First-principles data

BrInO4Sb2 in P4/mmm by evGW0@r2SCAN -> theoretical band-gap energy 2.0 eV
Ba2O6SnTa in P4/mmm, at p = 8 GPa by DFT (LDA) -> theoretical band-gap energy 0.0 eV
Cl2FNa in P4/mmm by hybrid DFT (HSE06) -> theoretical band-gap energy 3.0 eV
Pd3Ti2Zn6Zr in Imm2 by r2SCAN+D3(BJ) -> theoretical band-gap energy 0.0 eV
Cr6N2PdPt in Fm-3m, [001]–[110] shear strain: +4.5% by DFT (PBEsol) (remark: doubtful) -> theoretical band-gap energy 0.0 eV
AsPRu in Pmn2_1 by hybrid DFT (HSE06) -> theoretical band-gap energy 1.0 eV [experimental value: AsPRu (phase not stated): band gap = 0.8 eV]
ordered InAs0.75Sb0.25 in P-4m2 by DFT (r2SCAN) -> theoretical band-gap energy 0.0 eV
At3CsRb2 in P-3m1, (0001) in-plane biaxial strain of +0.5% by DFT (PBEsol) -> theoretical band-gap energy 3.0 eV
CHf2N3Nb2 in Pmmm by hybrid DFT (HSE06) -> theoretical band-gap energy 0.0 eV
ordered Hg0.2Zn0.8Se0.8Te0.2 in Imm2 by PBEsol+D3(BJ) -> theoretical band-gap energy 0.6 eV
Li2ScTlS2Se2 in P1 by TASK -> theoretical band-gap energy 2.2 eV
ClSbTe in C2/m by HSE06+D3(BJ) -> theoretical band-gap energy 0.5 eV
AuIrS2 in R-3m, at the lattice parameters of AgIrS2 by hybrid DFT (HSE06) -> theoretical band-gap energy 2.0 eV
AgF6SnTl in P312 by DD-r2SCANH -> theoretical band-gap energy 7.1 eV
H2KN in Cm by HSE12 -> theoretical band-gap energy 3.8 eV
As4Mg3Rb2Si in C222 by hybrid DFT (HSE06) -> theoretical band-gap energy 1.7 eV